Simulation summary

[DFT-PBEsol] tetragonal PuOs2Si2 (I4/mmm, no. 139), (100) surface, 6.1 Å thick film: vacuum work function = 4.39 eV
[DFT-PBEsol] tetragonal LaRhGeO (P4/nmm, no. 129), (101) surface, 11.1 Å thick film: vacuum work function = 2.74 eV
[r2SCAN+D3(BJ)-ATM] Ta2S, vanadium-for-Ta substitution (13-fold site) in a sheet, with 25% vanadium (remark: doubtful): vacuum work function = 4.54 eV
[HISS] orthorhombic URuB4 (Cmmm, no. 65), (010) surface, 14.0 Å thick film: vacuum work function = 3.77 eV